Q: What does r2SCAN-D4/SMD//B3LYP-D4 with no outer waters give for the reaction [TeOF(OH)4]⁻ + HF ⇌ [TeOF2(OH)3]⁻ + H2O in aqueous solution (remark: not checked against measurements, and ωB97M-V/SMD's mean absolute error on binding constants is 8.1 log units)?
A: The log10 of the equilibrium constant at 25 °C is 5.3.

Task: estimate the r2SCAN-D4/SMD//B3LYP-D4 with no outer waters result for the aqueous equilibrium [SiO2(OH)2]²⁻ + C2H5NO2 + H2O ⇌ [Si(C2H4NO2)(OH)5]²⁻ (ligand, in any protonation state: glycinate) (remark: not checked against measurements, and ωB97M-V/SMD's mean absolute error on binding constants is 8.1 log units).
Answer: log10 of the equilibrium constant at 25 °C -0.7

Task: estimate the ωB97M-V/SMD//B3LYP-D4 with 12 explicit outer waters plus a DLPNO-CCSD(T) correction found without them result for the conversion of [Hf(OH)4(H2O)2] to [Hf(C3H4O3)(OH)2(H2O)3] in water with uptake of C3H6O3 and release of H2O (ligand, in any protonation state: L-lactate) (remark: not checked against measurements, and ωB97M-V/SMD's mean absolute error on binding constants is 1.8 log units).
Answer: log10 of the equilibrium constant at 25 °C 9.5

Task: estimate the r2SCAN-D4/SMD//B3LYP-D4 with 12 explicit outer waters result for the reaction [NbOCl(OH)2(H2O)2] + Cl⁻ + H⁺ ⇌ [NbOCl2(OH)(H2O)2] + H2O in aqueous solution (remark: not checked against measurements, and ωB97M-V/SMD's mean absolute error on binding constants is 1.8 log units).
Answer: log10 of the equilibrium constant at 25 °C -2.3

Q: What does PBE0-D3(BJ)/SMD//B3LYP-D4 with 12 explicit outer waters give for the aqueous equilibrium [MoO(O2)2(OH)(H2O)]⁻ + H2O2 ⇌ [MoO(HO2)(O2)2(H2O)]⁻ + H2O (ligand, in any protonation state: peroxide) (remark: not checked against measurements, and ωB97M-V/SMD's mean absolute error on binding constants is 1.8 log units)?
A: The log10 of the equilibrium constant at 25 °C is 2.1.

Task: estimate the ωB97M-V/SMD//B3LYP-D4 with 12 explicit outer waters plus a DLPNO-CCSD(T) correction found without them result for the aqueous-phase association [Sb(OH)3] + HF ⇌ [SbF(OH)2(H2O)] (remark: not checked against measurements, and ωB97M-V/SMD's mean absolute error on binding constants is 1.8 log units).
Answer: log10 of the equilibrium constant at 25 °C 2.3

Task: estimate the DLPNO-CCSD(T)/CBS//B3LYP-D4 plus ωB97M-V/SMD solvation with no outer waters result for the aqueous equilibrium [TiO(OH)4]²⁻ + C2H4O2 ⇌ [TiO(C2H3O2)(OH)3(H2O)]²⁻ (ligand, in any protonation state: acetate) (remark: not checked against measurements, and ωB97M-V/SMD's mean absolute error on binding constants is 8.1 log units).
Answer: log10 of the equilibrium constant at 25 °C 5.3

Task: estimate the PBE0-D3(BJ)/SMD//B3LYP-D4 with no outer waters result for the conversion of [NbO(O2)(OH)(H2O)3] to [Nb(O2)2(OH)(H2O)3] in water with uptake of H2O2 and release of H2O (ligand, in any protonation state: peroxide) (remark: not checked against measurements, and ωB97M-V/SMD's mean absolute error on binding constants is 8.1 log units).
Answer: log10 of the equilibrium constant at 25 °C 2.9

Task: estimate the r2SCAN-D4/SMD//B3LYP-D4 with no outer waters result for the ligand exchange reaction [Zr(OH)2(H2O)6]²⁺ + H3PO4 → [Zr(H2PO4)(OH)(H2O)6]²⁺ + H2O in water (ligand, in any protonation state: phosphate) (remark: not checked against measurements, and ωB97M-V/SMD's mean absolute error on binding constants is 8.1 log units).
Answer: log10 of the equilibrium constant at 25 °C 5.9

Q: What does PBE0-D3(BJ)/SMD//B3LYP-D4 with no outer waters give for the aqueous conversion of [Ti(OH)4(H2O)2] and C5H2F6O2 into [Ti(C5HF6O2)(OH)3(H2O)] with elimination of 2 H2O (ligand, in any protonation state: hexafluoroacetylacetonate) (remark: not checked against measurements, and ωB97M-V/SMD's mean absolute error on binding constants is 8.1 log units)?
A: The log10 of the equilibrium constant at 25 °C is 11.3.

Q: What does ωB97M-V/SMD//B3LYP-D4 with no outer waters give for the conversion of [TiO(C3H2O4)(H2O)3] to [Ti(C3H3O4)2(OH)2(H2O)] in water with uptake of C3H4O4 and release of H2O (ligand, in any protonation state: malonate) (remark: not checked against measurements, and ωB97M-V/SMD's mean absolute error on binding constants is 8.1 log units)?
A: The log10 of the equilibrium constant at 25 °C is 0.5 and the standard Gibbs energy of reaction at 25 °C is -2.7 kJ/mol.

Task: estimate the LC-ωPBE-D3(BJ)/SMD//B3LYP-D4 with no outer waters result for [Ge(HO2)2(OH)4]2- + H2O2 = [Ge(HO2)3(OH)3]2- + H2O (aqueous) (ligand, in any protonation state: peroxide) (remark: not checked against measurements, and ωB97M-V/SMD's mean absolute error on binding constants is 8.1 log units).
Answer: log10 of the equilibrium constant at 25 °C 0.8